Calculated properties

At the rev-vdW-DF2 level, the surface reaction cyclo[C(CH2CH3)(SiCl)CHCHCHCH](ads) → cyclo[C(CH2CH3)(Si)CHCHCHCH](ads) + Cl(ads) on IrSi(011) (Si termination, b < a < c setting) (remark: the saddle has no imaginary mode on a rigid slab) shows a d(Si–Cl) at the transition state for the bond being cleaved of 2.48 Å, a net atomic Bader charges summed over the adsorbate in the transition state of -0.79 e and a ΔE_ZPE‡ for the forward reaction of -0.01 eV.